We ran DFT (r2SCAN) on the (100) face of Au<sub>4</sub>Ag<sub>3</sub>Sn<sub>2</sub> (space group #12) (slab thickness = 13.1 Å) and found that its density of electronic states g(E) within roughly 0.2 eV on either side of the Fermi level is 0.269 states/eV per atom.
We ran r2SCAN+SOC on a neutral titanium-site vacancy (8-fold site) in Ti<sub>5</sub>Ta<sub>5</sub>Si<sub>6</sub> (space group #38) (32-atom supercell, elemental reference states) (remark: doubtful: it includes the strain energy of another functional's geometry) and found that its E<sub>f</sub> is 2.69 eV.
When W6Si3C2N (space group P2) is calculated with PET-MAD-S 1.6 (machine-learned potential), the bulk elastic modulus is 273 GPa.
We ran DFT (r2SCAN) on a neutral cadmium-site vacancy (site 1 of 4) in ordered CdS<sub>0.125</sub>Te<sub>0.875</sub> (space group #38) (32-atom supercell, elemental reference states) (remark: doubtful) and found that its E<sub>f</sub> is 2.92 eV.
When the (010) face of Mn<sub>2</sub>Fe<sub>3</sub>Pd (space group #12) (slab thickness = 7.0 Å) is calculated with DFT-PBEsol (remark: doubtful), the magnetic moment is 1.33 μB per atom.
We ran r2SCAN+D3(BJ) on a sheet of NbSiSe (space group P4/nmm) (2 layers) and found that its mean nearest-neighbour distance is 2.584 Å, its height difference Δz between the highest and lowest atoms is 15.81 Å and its mean interlayer d-spacing is 9.370 Å.
When a neutral Pd vacancy (site 5 of 7) in Pd14ZnAs (space group Amm2) (32-atom cell) is calculated with DFT (r2SCAN), the average displacement of first-nearest-neighbor atoms away from the defect site is -0.046 Å and the max. displacement of host atoms is 0.212 Å.
When Au<sub>2</sub>Ag<sub>7</sub>PdSn<sub>2</sub> (space group #8) is calculated with DFT-PBEsol, the average distance between Ag and its 12 nearest neighbours is 2.915 Å and the average distance between Pd and its 12 nearest neighbours is 2.924 Å.
We ran rev-vdW-DF2 on a 2D sheet of Zr<sub>3</sub>NbS<sub>8</sub> (space group #166) (1 layer thick) and found that its formation energy is -1.49 eV per atom.
When a neutral niobium-site vacancy in NbAlC (space group #129) (48-atom supercell) is calculated with WC, the density of electronic states g(E) within roughly 0.4 eV on either side of the Fermi level is 0.441 states/eV per atom.
We ran DFT-PBEsol on a tin substitutional on aluminum in UPtAl (space group #189) (1 in every 9 substituted) and found that its density of electronic states g(E) within roughly 0.4 eV on either side of the Fermi level is 1.858 states/eV per atom, its spin polarization near E<sub>F</sub> is 67.04 %, its total spin moment per cell is 18.51 μB and its maximum local spin moment is 1.831 μB.
When the (10-10) face of Ag<sub>3</sub>CuIn<sub>3</sub> (space group #194) (slab thickness = 14.4 Å) is calculated with DFT (r2SCAN), the E<sub>vac</sub> − E<sub>F</sub> is 4.11 eV.